HSE06 predicts that P incorporated on the O sublattice in bixbyite diindium trioxide (charge +3, P relaxed off the site, like an interstitial beside a vacancy) has a P self-force constant along the softest principal axis of 18.1 eV/Å², an on-site force constant of P along the intermediate principal axis of 27.0 eV/Å² and an on-site force constant of P along the stiffest direction of 34.7 eV/Å².